First-principles data

According to r²SCAN, the recoil ejection of SiBr from the surface of Si(100)-(2×1):H surface (one H per dimer atom) after substitution of Br for H at 5.1 sites/nm² (whole SiBr group kicked along the outward surface normal, 3 Si–Si bonds to the surface, group's Si atom 2.08 Å below the topmost atom, 1.18 nm² cell, 0 K) has a ⟨d(Si-Si)⟩ to the surface before the kick of 2.38 angstrom, a Si–Br distance inside the group before the recoil kick of 2.23 angstrom and a total Bader charge of the group before recoil of -0.07 e.